{"formula": "Ca4GeTe5", "sg": "I4", "xc": "PBEsol", "volume [Å³/atom]": 30.4}
{"formula": "B2 AlRu", "sg": "Pm-3m", "case": "Cu replacing Al (CuAl), 1 out of 16", "xc": "PBEsol", "substitution energy [eV]": 2.22}